Computed values

* ScAlN2 (Cmmm), neutral N vacancy (next to 2 Al and 4 Sc), under +1.6% of biaxial strain in the (110) plane ({100} on the underlying cubic axes), 32-atom cell, from the pure elements: DFT-PBEsol formation energy 3.68 eV
* GaAl2PAs2 (P3m1), neutral As vacancy (next to 3 Al and 1 Ga), under +1.5% of biaxial strain in the (0001) plane (on the ordered crystal's own axes), 24-atom cell, from the pure elements: DFT-PBE formation energy 3.73 eV
* cubic perovskite ScRh3B, neutral Sc-on-Rh antisite defect, 40-atom cell, μi = μi(pure element): PET-OMAD-S (machine-learned potential) formation energy 0.63 eV
* MnP2O6 (P-31m), neutral P vacancy, 27-atom cell, from the pure elements: DFT-PBEsol formation energy 7.74 eV
* tetragonal KCdSb (P4/nmm), neutral Sb-on-Cd antisite defect, 24-atom cell, μi = μi(pure element): DFT-PBEsol formation energy 1.28 eV
* hexagonal WMoSe2Te2 (P-6m2), neutral interstitial H, 24-atom cell, μi = μi(pure element): PET-OMat-S (machine-learned potential) (remark: doubtful: it includes the strain energy of another functional's geometry) formation energy 0.22 eV
* triclinic Ga6PSb5 (P1), neutral Ga-on-Sb antisite defect (site 5 of 5), 24-atom cell, μi = μi(pure element): PET-MAD-S 1.6 (machine-learned potential) formation energy 1.22 eV
* hexagonal GaNbC2 (P63mc), neutral Ga-site vacancy, 32-atom cell, μi = μi(pure element): PW91 (remark: doubtful: it includes the strain energy of another functional's geometry) formation energy 4.94 eV
* rhombohedral Ga7P4As3 (R3), neutral interstitial P, 42-atom cell, μi = μi(pure element): DFT-PBEsol formation energy 3.25 eV
* trigonal Pt2SSe2Te (P3m1), neutral Pt-site vacancy (next to 6 Se), 24-atom cell, μi = μi(pure element): optB88-vdW formation energy 2.71 eV
* WC-type TaC, neutral interstitial H, 36-atom host supercell, Ta-rich regime: DFT (LDA) formation energy -0.46 eV
* orthorhombic NbW3Se8 (Pmm2), neutral Nb-on-W antisite defect (site 1 of 3), 24-atom cell, μi = μi(pure element): r2SCAN+rVV10 (remark: doubtful: it includes the strain energy of another functional's geometry) formation energy -0.99 eV
* BaB6 (R-3m), neutral O interstitial, under +3% of biaxial strain in the (111) plane, 28-atom cell, Ba-rich: DFT-PBE (remark: doubtful: it includes the strain energy of another functional's geometry) formation energy -1.57 eV
* trigonal Zr10Al6O (P-31m), neutral Al-on-Zr antisite defect (site 3 of 3), 34-atom cell, μi = μi(pure element): MACE-MPA-0 (machine-learned potential) formation energy 0.04 eV
* trigonal LaGaTe3 (P3m1), neutral interstitial Te, 35-atom cell, μi = μi(pure element): PBE+D3(BJ) formation energy 0.71 eV
* monoclinic Ti6CN5 (P2/m), neutral Ti-site vacancy (site 3 of 4), 24-atom cell, μi = μi(pure element): DFT-PBEsol formation energy 5.12 eV
* GaAl2As3 (P3m1), neutral As vacancy (next to 3 Al and 1 Ga), 24-atom cell, from the pure elements: DFT-r2SCAN formation energy 4.24 eV
* monoclinic Ga8Te2Se5S (Pm), neutral interstitial S, 32-atom cell, μi = μi(pure element): PBE+D3(BJ) formation energy 1.19 eV
* ZrS2 (P-3m1), neutral S vacancy, under -4.5% of biaxial strain in the (0001) plane, 27-atom cell, S-rich: PET-OMat-S+D3(BJ) (machine-learned potential) formation energy 2.92 eV
* theophrastite (H2NiO2), neutral H-site vacancy, 45-atom cell, μi = μi(pure element): r2SCAN+rVV10 formation energy 1.65 eV
* LiCuIn2Se4 (I-4), neutral Cu-on-Li antisite, 32-atom cell, from the pure elements: DFT-PBE (remark: doubtful: it includes the strain energy of another functional's geometry) formation energy 1.94 eV
* In2NP (P3m1), neutral N interstitial, 36-atom cell, from the pure elements: PET-OMAD-S (machine-learned potential) formation energy 1.74 eV
* Hf2Zr3TiN6 (P3m1), neutral Hf vacancy (site 2 of 2), 48-atom cell, from the pure elements: DFT-PBEsol (remark: doubtful) formation energy 3.37 eV
* rhombohedral Ga2NP (R3m), neutral interstitial P, 28-atom cell, μi = μi(pure element): PET-MAD-S 1.6 (machine-learned potential) formation energy 1.84 eV